Calculated properties

* Si: the Si(001) surface with 1 Al, 2 O and 1 H added, structure 2f836e: PBEsol energy relative to the initial configuration -1.19 eV